Calculated properties

MgAgCu in P4/nmm by PBEsol → formation energy from the elements -0.09 eV/atom